A pair made of barium substituting for hafnium and zirconium substituting for hafnium (Ba(Hf)–Zr(Hf)) in baddeleyite-type hafnia (charge -1, spin 1/2, about C1 symmetry, nucleus: O with 1 O at 2.04 Å and 4 Hf at 2.12 to 2.74 Å, with the most spin) was studied in r2SCAN on HSE06 geometries (remark: this charge is never the stable one; in a test radical the isotropic part was over 25% off the all-electron value), where its ¹⁷O A_iso equals -110 MHz and its axial component of the ¹⁷O hyperfine tensor, (A∥ − A_iso)/2 equals -82.3 MHz.
Within r2SCAN on HSE06 geometries, Ni on Zr's site in monoclinic ZrO2 (P21/c) (charge +1, spin 1/2, about C1 symmetry, nucleus: O with 1 Ni at 1.85 Å and 2 Zr at 2.10 to 2.17 Å, 2.56 Å from the atom with the most spin) (remark: a lower, rearranged state exists; in a test radical the isotropic part was over 25% off the all-electron value) is found to have a ¹⁷O A_iso of -10.4 MHz and an axial component of the ¹⁷O hyperfine tensor, (A∥ − A_iso)/2 of -8.93 MHz.
Within r2SCAN on HSE06 geometries, ruthenium substituting for aluminum (Ru(Al)) in sapphire (aluminum oxide) (charge 0, spin 1/2, about C3 symmetry, nucleus: O with 4 Al at 1.84 to 1.98 Å, 3.84 Å from the atom with the most spin, mean of 3 alike) (remark: in a test radical the isotropic part was over 25% off the all-electron value) is found to have a ¹⁷O A_iso of -1.45 MHz and an axial component of the ¹⁷O hyperfine tensor, (A∥ − A_iso)/2 of -0.45 MHz.
Within r2SCAN on HSE06 geometries, a pair made of silicon substituting for hafnium and silicon substituting for hafnium (Si(Hf)–Si(Hf)) in HfZrO4 (HZO) (Pc) (polar orthorhombic phase, Hf and Zr in alternate (001) planes, charge +1, spin 1/2, about C1 symmetry, nucleus: O with 1 Si at 1.81 Å and 2 Zr at 2.33 to 2.66 Å, with the most spin) (remark: a lower, rearranged state exists; in a test radical the isotropic part was over 25% off the all-electron value) is found to have a ¹⁷O A_iso of -88.7 MHz and an axial component of the ¹⁷O hyperfine tensor, (A∥ − A_iso)/2 of -106 MHz.